First-principles data

According to SOGGA11, monoclinic AlGa$_3$Te$_3$Se (space group Cm, #8) (ε$_{biax}$ = -0.5% in the (001) plane) has a theoretical minimum vertical band gap of 1.304 eV.

According to r²SCAN, trigonal ZnGeF$_6$ (space group P$\bar{3}$1c, #163) has a theoretical minimum vertical band gap of 5.363 eV.